DFT results

Brittle cleavage parallel to the (010) crystallographic plane of TiSi$_{2}$ [Cmcm] (C49 structure, axes a < c < b, cut between atomic planes 1.57 Å apart, with Si outermost on both sides) was studied in r²SCAN, where its broken-bond density equals 47.7 per nm² and its longitudinal elastic constant normal to the plane equals 196 GPa.
Within r²SCAN, brittle cleavage parallel to the (111) crystallographic plane of BeSe [F$\bar{4}$3m] (cut between atomic planes 2.24 Å apart, with Be outermost on one side and Se on the other) is found to have a broken-bond density of 8.6 per nm² and a longitudinal elastic constant normal to the plane of 174 GPa.
Cleavage on the (100) plane of CuAl2 [I4/mcm] (C16 structure, a cut that shares one atomic plane's atoms between the two sides, with Al outermost on both sides) was studied in r²SCAN (remark: this cut was chosen for its relaxed work, and a flat one may break fewer bonds), where its broken-bond density equals 52.1 per nm².
Brittle cleavage parallel to the (11$\bar{2}$0) crystallographic plane of IrAl$_{3}$ [P6$_{3}$/mmc] (Na3As-type structure, cut between atomic planes 2.13 Å apart, with Ir and Al outermost on both sides) was studied in r²SCAN, where its broken-bond density equals 42.0 per nm² and its longitudinal elastic constant normal to the plane equals 272 GPa.
Within r²SCAN, brittle cleavage parallel to the (100) crystallographic plane of CdTe [F$\bar{4}$3m] (cut between atomic planes 1.64 Å apart, with Te outermost on one side and Cd on the other) is found to have a broken-bond density of 9.3 per nm² and a longitudinal elastic constant normal to the plane of 52 GPa.